Relaxed structures from a DFT study of Cl on As's site in Al4Sb3As (P-43m)

They can include metastable forms and reference structures, such as a clean host or a free molecule. Learned potentials proposed many of the starting structures, and made any amorphous part.

A periodic cell (Al48As11ClSb36, charge -1, atomic moments summing to 0.2 μB), relaxed in r2SCAN+rVV10:
96
Lattice="6.0351 12.0703 6.0351 6.0351 6.0351 -12.0703 -6.0351 12.0703 -6.0351" pbc="T T T"
Al 1.403 16.657 -13.556
Sb 3 15.11 -12.093
As -0.015 18.107 -12.088
Sb 3.017 21.118 -12.068
Sb 2.891 9.188 -12.007
As -0.133 12.102 -11.958
Al 5.056 28.502 -11.08
Al 4.564 10.705 -10.62
Al 1.401 13.565 -10.633
Al -1.468 16.669 -10.634
Al 4.58 16.668 -10.629
Al 1.437 19.546 -10.63
Al 4.608 22.674 -10.619
Sb 2.991 12.137 -9.051
Sb -0.062 15.078 -9.039
Sb 6.055 15.119 -9.049
Sb 3.008 18.103 -9.044
Sb 6.054 21.116 -9.032
Sb 9.07 24.044 -9.019
Sb 3.027 24.116 -9.044
Sb 6.037 27.077 -9.047
Sb 5.967 9.19 -8.944
Al 4.55 7.41 -7.568
Al 1.439 10.635 -7.506
Al -1.53 13.451 -7.516
Al 4.592 13.554 -7.484
Al 1.424 16.647 -7.49
Al 4.598 19.554 -7.466
Al 1.456 22.684 -7.469
Al 4.55 25.592 -7.45
Al 7.479 10.684 -7.412
Al 7.52 16.659 -7.446
Al 7.358 22.795 -7.422
As 0.109 6.058 -6.158
Sb 3.032 9.041 -6.1
As -0.015 12.071 -6.051
Sb -2.908 15.23 -6.105
As 0.034 18.149 -6.052
As 6.022 12.116 -6.002
Sb 9.062 15.02 -6.041
Sb 3.013 15.098 -6.03
As 6.053 18.1 -6.022
Sb 3.044 21.139 -6.009
Al 1.44 7.526 -4.637
Al -1.482 10.621 -4.634
Al 4.58 10.614 -4.614
Al 1.442 13.512 -4.6
Al 7.489 13.52 -4.551
Al 4.608 16.648 -4.58
Al -1.373 16.72 -4.593
Al 7.553 19.488 -4.554
Al 1.488 19.553 -4.589
Al -4.435 13.95 -4.439
Al 4.453 22.744 -4.422
Sb 9.341 17.932 -3.307
Sb 0.062 3.156 -3.149
Sb -3.091 12.087 -3.094
Sb 3.022 6.1 -3.047
Sb -0.02 9.074 -3.039
Sb 6.041 9.063 -3.026
Sb 3.026 12.068 -3.027
Sb 0.003 15.082 -3.019
Sb 6.071 15.105 -2.992
Sb 3.031 18.083 -3.011
Sb -0.005 21.05 -3.017
Sb 6.059 21.115 -3.049
Sb 2.731 23.976 -2.729
Al 7.651 16.717 -1.577
Al 1.451 4.672 -1.475
Al -1.478 7.493 -1.479
Al 1.441 10.632 -1.456
Al -1.48 13.509 -1.48
Al -1.477 19.487 -1.478
Al 4.631 19.55 -1.486
Al 4.589 7.519 -1.447
Al 4.606 13.523 -1.443
Al 1.456 16.639 -1.431
Al 1.01 22.446 -0.989
Cl 0.006 1.191 -0.017
As -0.007 6.079 -0.008
Sb 3.022 9.082 0.019
As -0.007 12.081 -0.006
As 6.049 12.065 0.014
Sb 3.039 15.081 0.019
Sb 9.024 15.078 0.023
As 0.011 18.087 0.006
Sb 3.038 21.031 0.002
Al 4.632 16.765 1.332
Al 1.454 7.5 1.453
Al 4.626 10.624 1.48
Al 1.477 13.51 1.474
Al 7.514 13.455 1.513
Al 1.5 19.481 1.499
Sb 2.996 5.99 2.994
Sb 3.086 12.088 3.084
Al 4.411 13.965 4.408

A periodic cell (Al48As11ClSb36, charge +2), relaxed in r2SCAN+rVV10:
96
Lattice="6.0351 12.0703 6.0351 6.0351 6.0351 -12.0703 -6.0351 12.0703 -6.0351" pbc="T T T"
Sb 0.067 15.037 -15.046
Al 1.432 16.676 -13.465
Sb 3.059 9.018 -12.076
As 0.03 12.044 -12.07
Sb 3.021 15.091 -12.07
Sb 3.02 21.121 -12.072
As 0 18.104 -12.032
Al 4.589 10.655 -10.659
Al 1.453 13.515 -10.629
Al -1.458 16.642 -10.61
Al 4.59 16.663 -10.626
Al 1.46 19.563 -10.607
Al 4.591 22.686 -10.625
Sb -2.99 12.116 -9.105
Sb 3.02 12.067 -9.066
Sb 0.012 15.085 -9.06
Sb 6.027 15.085 -9.061
Sb 3.021 18.102 -9.06
Sb 6.043 21.12 -9.062
Sb 3.024 24.141 -9.068
Sb 2.964 6.104 -9.01
Sb 5.975 9.11 -8.999
Al 1.462 10.612 -7.502
Al -1.404 13.495 -7.495
Al 4.583 13.518 -7.492
Al 1.456 16.657 -7.493
Al 7.44 16.679 -7.498
Al 4.578 19.562 -7.503
Al 1.452 22.695 -7.502
Al 7.505 22.675 -7.503
Al 4.593 25.544 -7.463
Al 4.603 7.466 -7.429
Al 7.494 10.659 -7.445
Sb 8.992 15.026 -6.117
Sb 3.017 15.086 -6.05
Sb -2.953 15.151 -6.111
As 0.021 18.121 -6.058
Sb 3.021 21.133 -6.053
Sb 3.014 9.051 -6.035
As 0.028 12.067 -6.048
As 6.01 12.069 -6.029
As 6.011 18.107 -6.049
Al 1.441 7.485 -4.594
Al -1.416 10.624 -4.628
Al 4.578 10.615 -4.583
Al 1.463 13.521 -4.593
Al 7.447 13.493 -4.579
Al -1.4 16.698 -4.592
Al 4.577 16.653 -4.597
Al 1.47 19.55 -4.616
Al 7.451 19.555 -4.631
Al 4.6 22.682 -4.61
Al -4.176 13.928 -4.192
Al 10.223 16.261 -4.212
Sb 0.043 3.047 -3.068
Sb -0.041 21.098 -3.079
Sb -3.015 6.042 -3.03
Sb 3.015 6.043 -3.031
Sb -0.004 9.058 -3.036
Sb 6.035 9.057 -3.025
Sb -2.958 12.009 -2.966
Sb 3.016 12.07 -3.025
Sb 0.004 15.085 -3.033
Sb 6.03 15.099 -3.024
Sb 3.017 18.108 -3.03
Sb 6.04 21.125 -3.033
Al 1.503 22.634 -1.635
Al 1.428 4.631 -1.459
Al -1.454 7.5 -1.467
Al 4.594 7.482 -1.466
Al 1.444 10.628 -1.466
Al 4.584 13.52 -1.467
Al 1.457 16.65 -1.469
Al -1.425 19.515 -1.468
Al 4.566 19.576 -1.47
Al -1.405 13.53 -1.416
Al 7.437 16.667 -1.424
As 0 6.063 -0.01
Sb 3.006 9.04 -0.04
As 0.016 12.062 0.006
As 6.038 12.073 -0.029
Sb 3.022 15.087 -0.018
Sb 9.065 15.101 -0.032
As 0.001 18.082 -0.016
As 6.003 18.134 0
Sb 2.98 21.166 -0.008
Al 1.455 7.499 1.444
Al 4.58 10.615 1.378
Al 1.449 13.53 1.429
Al 7.488 13.526 1.388
Al 4.571 16.669 1.426
Al 1.451 19.523 1.405
Sb 3.014 6.03 3.002
Sb 2.997 12.022 2.967
Al 4.528 13.575 4.403
Cl 6.034 12.062 5.614

A periodic cell (Al48As11ClSb36, charge +1, atomic moments summing to 0.3 μB), relaxed in r2SCAN+rVV10:
96
Lattice="6.0351 12.0703 6.0351 6.0351 6.0351 -12.0703 -6.0351 12.0703 -6.0351" pbc="T T T"
Sb 0.001 15.11 -15.105
Sb 3.045 18.112 -15.047
Al 4.571 13.527 -13.517
Al 1.436 16.683 -13.511
Al 4.596 19.563 -13.492
Al 4.559 25.547 -13.515
As 6.019 12.076 -12.07
Sb 2.99 15.089 -12.079
As -0.017 18.103 -12.06
As 6.022 18.095 -12.065
Sb 3 21.126 -12.072
As 6.013 24.121 -12.07
Sb 2.994 9.054 -12.029
Al 4.594 10.633 -10.609
Al 1.438 13.52 -10.623
Al 7.471 13.516 -10.618
Al -1.463 16.655 -10.614
Al 4.56 16.659 -10.631
Al 1.436 19.558 -10.622
Al 7.437 19.564 -10.645
Al 4.559 22.686 -10.615
Al 7.447 25.559 -10.623
Sb -3.016 12.123 -9.059
Sb 2.997 12.064 -9.056
Sb 9.031 12.052 -9.056
Sb -0.007 15.085 -9.057
Sb 5.99 15.071 -9.069
Sb 3.001 18.106 -9.059
Sb 8.966 18.055 -9.111
Sb 3.001 24.147 -9.051
Sb 2.988 6.075 -9.043
Sb 6.029 9.082 -9.022
Sb 6.016 21.126 -9.047
Sb 9.036 24.143 -9.044
Al 10.426 19.605 -7.613
Al 4.595 7.493 -7.47
Al 1.441 10.619 -7.48
Al 7.46 10.643 -7.452
Al -1.434 13.536 -7.455
Al 4.558 13.511 -7.479
Al 7.408 16.648 -7.493
Al 1.442 16.655 -7.491
Al 4.559 19.559 -7.487
Al 1.432 22.688 -7.493
Al 7.466 22.691 -7.482
Al 4.567 25.6 -7.49
Cl 11.608 17.81 -6.326
Sb 8.951 15.017 -6.084
As 0.009 18.117 -6.057
Sb -3.019 9.043 -5.98
Sb 2.999 9.042 -6.035
As 0.002 12.072 -6.032
As 5.99 12.068 -6.019
Sb -2.972 15.14 -6.03
Sb 2.999 15.087 -6.037
As 5.996 18.104 -6.036
Sb 3.011 21.143 -6.033
As 6.027 24.154 -6.045
Al 1.434 7.481 -4.583
Al 4.559 10.612 -4.582
Al -1.44 10.652 -4.569
Al 1.437 13.526 -4.578
Al 7.417 13.49 -4.564
Al -1.417 16.694 -4.584
Al 4.558 16.656 -4.582
Al 1.456 19.539 -4.62
Al 7.425 19.55 -4.588
Al 4.584 22.706 -4.594
Al -4.456 13.646 -4.474
Al 10.402 16.504 -4.516
Sb -0.075 21.065 -3.078
Sb 0.003 2.997 -2.988
Sb 2.997 6.029 -3.02
Sb 6.016 9.05 -3.022
Sb -0.014 9.051 -3.02
Sb 2.998 12.066 -3.018
Sb -0.015 15.092 -3.013
Sb 6.012 15.101 -3.007
Sb 3 18.114 -3.009
Sb 6.008 21.133 -3.007
Al 1.605 22.465 -1.675
Al 4.575 7.477 -1.457
Al 4.56 13.522 -1.455
Al 1.444 4.595 -1.423
Al 1.428 10.624 -1.45
Al 1.438 16.651 -1.45
Al 7.462 16.659 -1.438
Al 4.577 19.544 -1.439
Sb 2.992 9.039 -0.018
As 6.015 12.068 -0.018
Sb 3.005 15.088 0.007
Sb 9.035 15.092 0.003
As 6.017 18.096 0.02
Al 4.559 10.624 1.402
Al 7.448 13.514 1.424
Al 4.567 16.645 1.467

A periodic cell (Al24As5ClSb18, charge +2), relaxed in r2SCAN+rVV10 with forces of up to 0.14 eV/Å left:
48
Lattice="-6.0351 -6.0351 6.0351 -6.0351 6.0351 6.0351 -6.0351 0 -12.0703" pbc="T T T"
Sb -9.059 0.057 -9.005
Al -10.604 -1.443 -7.447
Al -7.43 1.439 -7.435
Sb -9.004 -3.017 -6.061
As -12.048 -0.003 -6.021
As -6.013 -0.009 -5.997
Sb -8.995 3 -5.962
Al -7.459 -1.457 -4.56
Al -13.473 -1.443 -4.577
Al -10.589 1.405 -4.581
Al -4.572 1.453 -4.568
Al -10.481 -4.498 -4.484
Al -13.705 4.37 -4.349
Sb -12.069 -3.025 -2.999
Sb -3.019 -0.061 -3.016
Sb -9.027 -0.017 -3.001
Sb -15.031 0.055 -3.033
Sb -11.97 2.993 -2.979
Sb -6.013 3.005 -2.994
Al -16.442 -1.612 -1.599
Al -10.581 -1.464 -1.43
Al -4.622 -1.438 -1.423
Al -13.447 1.432 -1.414
Al -7.477 1.454 -1.438
Al -10.594 4.605 -1.39
Sb -9.035 -3.038 0.016
Cl -18.009 0.044 0.024
As -12.017 -0.01 0.015
As -6.048 0.003 0.015
Sb -9.033 3.014 0.02
Al -7.457 4.597 1.423
Al -7.485 -1.451 1.45
Al -13.445 -1.438 1.467
Al -10.591 1.447 1.468
Al -4.612 1.432 1.453
Sb -5.958 -2.994 2.995
Sb -15.055 -0.044 3.036
Sb -9.033 -0.012 3.033
Sb -12.05 3.007 3.026
Sb -6.067 3.012 3.024
Al -7.636 -4.399 4.428
Al -10.607 -1.451 4.591
Al -7.46 1.411 4.604
Al -13.502 1.459 4.593
As -12.059 -0.005 6.021
Sb -9.056 3.001 5.991
Sb -9.064 -2.997 6.111
Al -10.62 1.424 7.454

A periodic cell (Al24As5ClSb18), relaxed in r2SCAN+rVV10:
48
Lattice="-6.0351 -6.0351 6.0351 -6.0351 6.0351 6.0351 -6.0351 0 -12.0703" pbc="T T T"
Sb -8.763 -0.163 -9.327
Al -7.456 1.348 -7.559
Sb -8.927 -2.864 -6.099
Sb -9.033 2.863 -6.057
As -5.948 0.017 -6.04
Al -13.069 4.284 -5.033
Al -7.374 -1.396 -4.572
Al -10.465 -4.159 -4.452
Al -10.571 1.343 -4.546
Al -4.516 1.43 -4.539
Sb -6.055 3.014 -3.051
Sb -9.007 -0.069 -2.967
Sb -12.068 2.882 -3.007
Sb -12.135 -2.887 -2.92
Sb -2.92 -0.018 -2.925
Al -13.609 1.37 -1.465
Al -7.47 1.46 -1.46
Al -10.646 4.545 -1.483
Al -4.54 -1.499 -1.395
Al -10.628 -1.409 -1.361
Sb -9.046 -3.038 -0.009
As -12.103 0.028 0.029
As -5.986 0.031 -0.049
Sb -9.044 3.032 -0.009
Al -7.466 -1.401 1.339
Al -13.549 -1.497 1.376
Al -4.478 1.37 1.446
Al -10.622 1.463 1.44
Al -7.443 4.547 1.467
Sb -5.961 -2.883 2.893
Sb -9.088 -0.065 2.948
Sb -15.17 -0.02 2.908
Sb -6.021 2.881 2.987
Sb -12.039 3.013 3.033
Al -7.615 -4.162 4.436
Al -4.476 -1.351 4.476
Al -7.518 1.344 4.525
Al -13.575 1.429 4.524
Al -10.717 -1.398 4.553
Al -5.019 4.285 5.016
Cl -6.02 -4.942 6.009
As -12.142 0.015 6.022
As -6.027 -0.023 6.024
Sb -9.053 2.864 6.041
Sb -9.161 -2.867 6.076
Al -10.635 1.35 7.541
Al -7.583 -1.346 7.573
Sb -9.327 -0.154 9.309

A periodic cell (Al48As11ClSb36), relaxed in r2SCAN+rVV10:
96
Lattice="6.0351 12.0703 6.0351 6.0351 6.0351 -12.0703 -6.0351 12.0703 -6.0351" pbc="T T T"
Sb 3.038 12.039 -15.066
Sb 0.055 14.953 -14.971
Al 1.466 16.743 -13.596
Al 4.484 19.516 -13.617
Al 4.578 25.514 -13.522
Sb 3.008 15.145 -12.114
As 0.002 18.114 -12.085
Sb 3.013 21.11 -12.087
As 6.038 24.095 -12.066
Cl 5.985 29.042 -12.109
Sb 3.027 9.112 -12.027
As -0.004 12.018 -12.009
Sb -3.007 15.059 -12.037
Al 1.425 13.578 -10.659
Al 4.539 10.724 -10.573
Al -1.464 16.698 -10.626
Al 4.601 16.679 -10.644
Al 1.445 19.559 -10.626
Al 4.595 22.645 -10.617
Al 7.489 25.518 -10.612
Sb -0.043 15.09 -9.066
Sb 3.019 18.104 -9.061
Sb 0.032 9.026 -9.038
Sb 5.996 9.128 -9.047
Sb 2.986 12.184 -9.036
Sb 6.072 15.145 -9.049
Sb 6.062 21.092 -9.045
Sb 3.029 24.104 -9.04
Al 4.606 7.49 -7.509
Al 7.475 10.629 -7.474
Al 1.444 10.666 -7.498
Al -1.472 13.529 -7.464
Al 4.61 13.576 -7.474
Al 1.445 16.639 -7.516
Al 7.561 16.732 -7.504
Al 4.596 19.542 -7.481
Al 1.448 22.687 -7.464
Al 7.48 22.681 -7.47
Al 4.58 25.505 -7.407
Al 11.085 19.789 -7.018
Sb 3.004 9.053 -6.08
Sb 8.932 14.94 -6.084
Sb -3.013 15.168 -6.076
As -0.002 18.077 -6.081
As 0.057 5.984 -6.04
Sb -2.906 8.92 -5.98
As 5.989 12.041 -6.035
As -0.016 12.079 -6.032
Sb 3.018 15.105 -6.024
As 6.053 18.1 -6.033
Sb 3.025 21.105 -6.031
Al -5.012 13.78 -5.015
Al 1.471 19.468 -4.65
Al 1.412 7.54 -4.612
Al 4.555 10.602 -4.59
Al -1.526 10.709 -4.57
Al 7.418 13.43 -4.561
Al 1.445 13.523 -4.592
Al -1.439 16.665 -4.596
Al 4.605 16.656 -4.584
Al 7.509 19.553 -4.608
Al 4.568 22.659 -4.533
Al 10.465 16.238 -4.435
Sb -3.271 12.244 -3.27
Sb 9.117 18.075 -3.076
Sb -0.056 20.975 -3.132
Sb 0.041 3.074 -3.006
Sb 3.035 6.148 -3.049
Sb -0.043 9.108 -3.029
Sb 6.045 9.067 -3.018
Sb 3.01 12.068 -3.016
Sb -0.022 15.069 -3.023
Sb 6.037 15.071 -3.009
Sb 3.024 18.071 -3.004
Sb 2.96 24.115 -2.953
Al 1.604 22.273 -1.614
Al 1.493 4.69 -1.5
Al 7.535 16.624 -1.467
Al 4.66 19.474 -1.456
Al -1.448 7.508 -1.449
Al 4.596 7.541 -1.425
Al 1.426 10.643 -1.435
Al 4.586 13.509 -1.439
Al 1.447 16.609 -1.442
As -0.001 6.062 0
Sb 3.02 9.11 0.038
As -0.001 12.109 -0.001
As 6.035 12.064 0.019
Sb 3.023 15.061 0.027
Al 1.444 7.51 1.445
Al 4.6 16.646 1.447
Al 4.564 10.697 1.526
Al 7.459 13.517 1.474
Al 1.552 13.463 1.551
Sb 2.997 6.013 2.997
Sb 3.276 12.232 3.276

A periodic cell (Al24As5ClSb18), relaxed in r2SCAN+rVV10 with forces of up to 0.13 eV/Å left:
48
Lattice="-6.0351 -6.0351 6.0351 -6.0351 6.0351 6.0351 -6.0351 0 -12.0703" pbc="T T T"
Al -7.42 1.399 -7.424
Sb -9.004 -2.941 -6.122
As -5.965 -0.04 -6.007
Sb -9.017 2.952 -5.991
Al -10.602 -4.361 -4.601
Al -7.464 -1.436 -4.583
Al -10.672 1.431 -4.603
Al -4.548 1.428 -4.565
Sb -12.121 -2.961 -2.983
Sb -9.067 -0.001 -3.036
Sb -2.947 0.019 -2.96
Sb -12.038 3.031 -3.039
Sb -6.044 2.995 -3.036
Al -4.591 -1.448 -1.469
Al -7.496 1.438 -1.468
Al -10.617 4.589 -1.469
Al -10.59 -1.458 -1.434
Al -13.385 1.444 -1.399
As -6.062 -0.034 -0.063
Sb -9.039 -3.058 -0.016
As -12.027 -0.056 0.045
Sb -9.063 3.015 -0.022
Al -13.515 -1.451 1.442
Al -7.499 -1.446 1.409
Al -10.605 1.432 1.444
Al -4.65 1.408 1.394
Al -7.508 4.589 1.421
Sb -5.96 -2.95 2.948
Sb -15.165 0.018 2.915
Sb -9.033 0.001 3.011
Sb -2.982 0.068 2.98
Sb -12.06 3.003 2.996
Sb -6.107 2.97 2.965
Al -7.495 -4.36 4.544
Al -10.641 -1.449 4.538
Al -13.557 1.423 4.511
Al -4.58 -1.319 4.562
Al -7.473 1.435 4.622
As -12.154 -0.062 5.947
Cl -6.028 -5.516 6.009
Sb -9.065 3.014 5.982
Sb -9.1 -2.957 6.073
As -6.067 -0.004 6.054
Al -10.713 1.43 7.315
Al -7.548 -1.359 7.537
Al -8.572 3.497 8.539
Sb -9.072 0.205 9.04
Al -9.788 -2.227 9.77

A periodic cell (Al24As5ClSb18, charge +1, atomic moments summing to 0.3 μB), relaxed in r2SCAN+rVV10 with forces of up to 0.30 eV/Å left:
48
Lattice="-6.0351 -6.0351 6.0351 -6.0351 6.0351 6.0351 -6.0351 0 -12.0703" pbc="T T T"
Sb -9.068 0.075 -9.03
Al -10.601 -1.433 -7.46
Al -7.45 1.507 -7.483
As -6.011 0.054 -6.052
Sb -9.009 -2.956 -6.01
Sb -9.06 3.051 -6.018
Al -13.49 -1.442 -4.577
Al -7.44 -1.392 -4.593
Al -10.616 1.441 -4.604
Al -4.588 1.503 -4.614
Al -10.512 -4.425 -4.46
Sb -3.059 -0.017 -3.068
Sb -6.043 -3.002 -3.022
Sb -12.035 -2.931 -2.963
Sb -9.053 0.011 -3.03
Sb -15.055 0.065 -3.033
Sb -12.015 3.014 -2.994
Al -4.628 -1.426 -1.47
Al -7.507 1.473 -1.469
Al -10.597 4.651 -1.457
Al -10.609 -1.383 -1.403
Al -13.504 1.483 -1.407
Sb -9.031 -3.005 -0.019
As -12.067 0.048 0.038
As -6.059 0.012 -0.025
Sb -9.067 3.04 -0.019
Al -7.501 -1.431 1.433
Al -4.617 1.438 1.416
Al -7.492 4.593 1.418
Al -13.517 -1.401 1.465
Al -10.616 1.492 1.46
Al -1.675 -1.666 1.654
Sb -12.076 -3.003 3.01
Sb -5.993 -2.984 2.997
Sb -9.052 0.017 3.007
Sb -15.047 0.062 3.041
Sb -6.076 2.997 2.975
Al -7.636 -4.46 4.397
Al -4.485 4.455 4.401
Al -10.61 -1.447 4.561
Al -7.484 1.435 4.575
Al -13.474 1.453 4.61
Cl -6.217 5.767 5.657
As -12.043 -0.024 6.047
As -6.04 0.006 6.025
Sb -9.101 2.998 5.978
Sb -9.048 -3.016 6.062
Al -10.635 1.437 7.468

A periodic cell (Al24As5ClSb18), relaxed in r2SCAN+rVV10:
48
Lattice="-6.0351 -6.0351 6.0351 -6.0351 6.0351 6.0351 -6.0351 0 -12.0703" pbc="T T T"
Al -7.368 1.453 -7.615
Al -10.66 -1.483 -7.386
Sb -8.924 -3.021 -6.093
As -6.018 -0.004 -6.105
Sb -8.879 2.997 -6.087
As -12.062 0.008 -6.002
Al -10.313 -5.024 -5.026
Al -10.524 1.473 -4.669
Al -4.621 1.453 -4.663
Al -13.406 -1.523 -4.559
Al -7.433 -1.437 -4.61
Sb -11.843 -3.283 -3.312
Sb -11.954 3.134 -3.154
Sb -3.144 -0.056 -3.105
Sb -14.939 -0.019 -3.013
Sb -9.017 0.001 -3.04
Al -10.607 -1.56 -1.592
Al -13.363 1.523 -1.557
Al -10.53 4.632 -1.474
Al -4.636 -1.431 -1.399
Al -7.462 1.447 -1.434
Al -16.356 -1.012 -0.992
As -12.003 -0.039 -0.097
Sb -9.041 -3.005 -0.01
Cl -1.107 -0.026 -0.011
Sb -9.017 3.022 0.017
As -6.045 0.04 0.094
Al -13.39 -1.489 1.444
Al -10.591 1.411 1.408
Al -7.475 -1.48 1.502
Al -7.441 4.537 1.543
Al -1.824 -1.602 1.616
Al -4.69 1.574 1.606
Sb -14.938 -0.021 3.007
Sb -9.007 0.036 3.047
Sb -12.042 3.009 3.003
Sb -6.051 -3.111 3.123
Sb -11.986 -3.037 3.052
Sb -3.152 0.041 3.131
Sb -5.902 3.287 3.328
Al -7.908 -4.439 4.475
Al -10.641 -1.364 4.613
Al -13.483 1.474 4.606
Al -7.424 1.515 4.615
Sb -9.2 2.896 6.043
Sb -9.176 -2.904 6.146
As -12.128 -0.014 6.087
Al -10.651 1.318 7.569

A periodic cell (Al24As5ClSb18, charge +2), relaxed in HSE06:
48
Lattice="-6.0351 -6.0351 6.0351 -6.0351 6.0351 6.0351 -6.0351 0 -12.0703" pbc="T T T"
Al -7.875 -1.837 -10.218
Sb -9.11 0.057 -8.967
Al -10.669 -1.447 -7.429
Al -7.501 1.455 -7.395
Sb -8.989 -2.973 -6.065
As -12.082 0.001 -5.99
As -6.036 0.036 -5.971
Sb -9.093 3.062 -5.98
Al -10.614 1.427 -4.562
Al -7.459 -1.426 -4.537
Al -4.573 1.479 -4.544
Al -10.204 -4.174 -4.124
Sb -6.044 -3.024 -2.978
Sb -15.056 0.023 -3.021
Sb -9.064 -0.01 -2.99
Sb -3.037 -0.05 -3.033
Sb -6.036 3.006 -2.976
Sb -12.135 -2.963 -2.912
Sb -12.01 2.973 -2.928
Al -10.606 -1.424 -1.372
Al -4.631 -1.421 -1.434
Al -13.482 1.382 -1.383
Al -7.506 1.45 -1.434
Al -10.649 4.616 -1.359
Sb -9.037 -3.028 0.028
As -6.063 0.003 0.018
Sb -9.075 3.005 0.017
As -12.044 0 0.088
Al -4.608 1.434 1.438
Al -7.497 4.558 1.441
Al -13.489 -1.459 1.485
Al -7.495 -1.449 1.469
Al -10.6 1.462 1.52
Sb -5.999 -3.008 3.007
Sb -6.065 2.987 3.006
Sb -15.03 -0.063 3.122
Sb -9.046 -0.021 3.054
Al -7.533 -4.557 4.448
Al -10.59 -1.49 4.609
Al -7.466 1.412 4.596
Al -13.468 1.434 4.664
Sb -9.1 2.975 5.975
Sb -9.01 -3.079 6.062
As -12.041 -0.052 6.074
Al -7.486 -1.46 7.485
Al -10.627 1.419 7.487
Al -10.566 -1.515 10.489
Cl -12.081 -0.041 11.693

A periodic cell (Al24As5ClSb18, charge +1, net moment 1 μB), relaxed in HSE06:
48
Lattice="-6.0351 -6.0351 6.0351 -6.0351 6.0351 6.0351 -6.0351 0 -12.0703" pbc="T T T"
Al -10.616 -1.46 -7.465
Al -7.463 1.462 -7.499
As -6.027 0.03 -6.056
Sb -8.994 -2.962 -6.037
Sb -9.032 3.004 -5.996
Al -13.489 -1.461 -4.583
Al -7.456 -1.403 -4.592
Al -10.631 1.427 -4.593
Al -4.608 1.487 -4.627
Al -10.487 -4.455 -4.484
Sb -3.098 -0.039 -3.085
Sb -12.051 -2.976 -2.98
Sb -6.06 -3.019 -3.029
Sb -15.056 0.034 -3.028
Sb -9.059 0.002 -3.026
Sb -12.047 3.037 -3.043
Sb -6.048 3.019 -3.026
Al -4.638 -1.459 -1.465
Al -7.505 1.455 -1.466
Al -10.618 4.623 -1.462
Al -10.608 -1.418 -1.421
Al -13.492 1.479 -1.428
Sb -9.04 -3.013 -0.005
As -12.055 0.031 0.012
As -6.07 -0.023 -0.018
Sb -9.084 3.013 -0.027
Al -4.63 1.406 1.41
Al -7.52 4.575 1.407
Al -7.492 -1.471 1.463
Al -13.503 -1.409 1.455
Al -10.621 1.466 1.466
Sb -6.02 -3.046 3.041
Sb -15.049 0.016 3.046
Sb -9.063 -0.021 3.016
Sb -3.046 0.028 3.018
Sb -6.111 2.954 2.959
Al -4.415 4.348 4.352
Al -7.667 -4.535 4.453
Al -10.625 -1.471 4.58
Al -13.497 1.449 4.609
Al -7.508 1.408 4.594
Cl -6.472 5.718 5.728
As -12.077 -0.039 6.041
As -6.04 -0.006 6.027
Sb -9.147 2.945 5.995
Sb -9.07 -3.025 6.076
Al -10.671 1.393 7.487
Al -7.69 4.421 7.562

A periodic cell (Al24As5ClSb18), relaxed in HSE06:
48
Lattice="-6.0351 -6.0351 6.0351 -6.0351 6.0351 6.0351 -6.0351 0 -12.0703" pbc="T T T"
Sb -8.886 0.073 -9.149
Al -10.513 -1.329 -7.565
Al -7.308 1.444 -7.476
Sb -9.013 -2.862 -6.032
As -12.059 0 -6.032
As -5.886 0.041 -5.966
Sb -8.943 2.884 -5.994
Al -11.033 -4.265 -5.003
Al -7.422 -1.365 -4.554
Al -10.605 1.405 -4.559
Al -13.6 -1.331 -4.5
Al -13.665 4.191 -4.43
Sb -6.003 -2.964 -3.012
Sb -12.074 -2.872 -2.989
Sb -9.006 0.039 -2.958
Sb -12.016 2.909 -2.895
Sb -2.742 0.183 -2.741
Al -4.493 -1.398 -1.48
Al -10.567 4.674 -1.509
Al -10.598 -1.391 -1.401
Al -7.447 1.521 -1.413
Al -13.572 1.452 -1.345
Sb -9.04 -2.998 0.006
As -12.092 0.011 0.048
As -5.992 0.001 -0.043
Sb -9.048 3.105 0
Al -4.511 1.44 1.347
Al -7.477 -1.401 1.419
Al -10.634 1.518 1.424
Al -13.587 -1.393 1.483
Al -7.524 4.666 1.515
Al -10.473 -4.554 1.598
Sb -15.341 0.183 2.747
Sb -6.068 2.896 2.891
Sb -12.079 -2.962 3.017
Sb -6.005 -2.886 3.015
Sb -9.072 0.035 2.967
Al -13.644 1.482 4.447
Al -4.42 4.191 4.421
Al -10.654 -1.37 4.564
Al -7.48 1.408 4.571
Al -7.027 -4.289 5.046
Sb -9.063 -2.874 6.039
As -12.201 0.029 5.972
Sb -9.158 2.873 6.007
Cl -6.08 4.955 5.988
Al -10.786 1.432 7.486
Sb -9.19 0.074 9.15

A periodic cell (Al24As5ClSb18, charge -1, net moment 1 μB), relaxed in HSE06:
48
Lattice="-6.0351 -6.0351 6.0351 -6.0351 6.0351 6.0351 -6.0351 0 -12.0703" pbc="T T T"
Al -7.485 1.351 -7.568
Sb -8.941 -2.84 -6.136
As -5.96 0.016 -6.051
Sb -9.06 2.883 -6.106
Al -7.403 -1.387 -4.584
Al -10.609 1.391 -4.571
Al -10.484 -4.106 -4.46
Al -4.538 1.441 -4.546
Sb -6.076 3.03 -3.054
Sb -6.019 -3.005 -3.015
Sb -9.037 -0.035 -2.989
Sb -12.131 2.912 -3.035
Sb -12.178 -2.859 -2.922
Sb -2.936 0.006 -2.926
Al -13.627 1.377 -1.488
Al -7.487 1.466 -1.463
Al -10.671 4.538 -1.515
Al -4.537 -1.506 -1.392
Al -10.648 -1.395 -1.378
As -5.998 0.031 -0.06
Sb -9.064 -3.021 -0.016
As -12.128 0.029 0.025
Sb -9.064 3.044 -0.016
Al -7.479 -1.393 1.342
Al -13.59 -1.503 1.361
Al -10.642 1.467 1.43
Al -4.498 1.375 1.456
Al -7.457 4.54 1.48
Sb -2.742 -0.17 2.731
Sb -5.95 -2.859 2.884
Sb -15.194 0.008 2.893
Sb -9.091 -0.033 2.952
Sb -6.002 2.91 2.996
Al -7.644 -4.106 4.424
Al -10.724 -1.387 4.549
Al -4.482 -1.272 4.454
Al -13.591 1.442 4.514
Al -7.518 1.389 4.538
Al -5.017 4.398 5.002
Cl -6.048 -4.821 6.018
As -12.167 0.015 6.016
As -6.044 -0.01 6.017
Sb -9.185 -2.841 6.101
Sb -9.061 2.882 6.074
Al -7.061 4.397 7.02
Al -10.644 1.353 7.531
Al -7.608 -1.268 7.578
Sb -9.347 -0.161 9.302
